[PBEsol] Sn3CoFe2 (Cmmm, no. 65) (remark: without LO-TO splitting): highest Γ-point phonon frequency = 273 1/cm